{"formula": "SnCa₂O₄", "sg": "Pbam, #55", "case": "(100) surface, 14.3 Å thick film", "xc": "DFT-HSE06", "E_vac − E_CBM [eV]": 3.49}
{"formula": "HgPb₂O₂Cl₂", "sg": "C2/m, #12", "case": "(010) surface, 5.8 Å thick film", "xc": "DFT-PBEsol", "E_vac − E_CBM [eV]": 3.40}
{"formula": "Sr2TeBr2", "sg": "R-3m", "case": "sheet, 1 layer", "xc": "TASK", "E_vac − E_CBM [eV]": 1.75}
{"formula": "GeO", "case": "sheet", "xc": "r²SCAN+SOC", "E_vac − E_CBM [eV]": 2.90}
{"formula": "MgSc2SnO6", "case": "(10-10) film, about 9 Å thick (on the ordered crystal's own axes), with In for the outermost Sc", "xc": "HISS", "E_vac − E_CBM [eV]": 4.35}
{"formula": "LiTiSi2O6", "sg": "C2/c", "case": "(001) surface, 9.9 Å film", "xc": "DFT-r2SCAN", "E_vac − E_CBM [eV]": 4.81}
{"formula": "LaSeF", "sg": "P6₃/mmc, #194", "case": "(11-20) surface, 8.4 Å thick film", "xc": "DFT-r2SCAN", "E_vac − E_CBM [eV]": 2.73}
{"formula": "GeS", "case": "isolated sheet", "xc": "DFT (LDA)", "remark": "doubtful", "E_vac − E_CBM [eV]": 4.32}